| Crystal | Case | Functional | Remark | Log10 of the rate constant of the reaction from the adsorbed state in s⁻¹ (250 °C) |
|---|---|---|---|---|
| amorphous SiO₂ film surface with an areal OH density of 4.1/nm² | reaction O-[C3H9Si]* + HfCp(NMe2)3 → O-Hf(C5H5)(NMe2)2* + [C3H9Si]NMe2 (HfCp(NMe2)3 = (cyclopentadienyl)tris(dimethylamido)hafnium) at a full inhibitor layer of (dimethylamino)trimethylsilane (bound by SiMe3(NMe2) + H* → SiC3H9* + C2H7N; 2.8 per nm²), 1.45 nm² cell, gas at 10 Pa | transition-state theory on ωB97M-V//r2SCAN+rVV10 | not checked against measurements; an unconfirmed saddle; one patch of a glass that a learned potential made; the slab has a lower form; with estimated vibrations | -14.9 |